First-principles data

When the reaction Mo(PhEt)2 → Mo(PhEt)* + PhEt* (Mo(PhEt)2 = bis(ethylbenzene)molybdenum) at a full inhibitor layer of pyridine (bound by pyridine → C5H4N* + ½ H2; 4.6 per nm²), less one molecule per cell, on clean Mo(110) surface (1.54 nm² cell) is calculated with rev-vdW-DF2//r2SCAN+rVV10 (remark: not checked against measurements; a structure isn't fully relaxed; from a constrained structure, not a true saddle), the apparent activation energy relative to the separated reactants is 4.59 eV and the increase in TS energy caused by the inhibitor, relative to the uninhibited surface, each at its best site is 7.49 eV.

When the reaction HfCp(NMe2)3 → C11H22HfN3* + H* (by C-H scission; HfCp(NMe2)3 = (cyclopentadienyl)tris(dimethylamido)hafnium) at a full inhibitor layer of CF3COOH (bound by CF3COOH → C2O2F3* + ½ H2; 6.3 per nm²) on clean Ru(0001) surface (1.57 nm² cell) is calculated with optB88-vdW//r2SCAN+rVV10 (remark: not checked against measurements; from a constrained structure, not a true saddle; the inhibitors move aside, over an unknown barrier), the apparent activation energy relative to the separated reactants is 4.43 eV and the increase in TS energy caused by the inhibitor, relative to the uninhibited surface, each at its best site is 6.61 eV.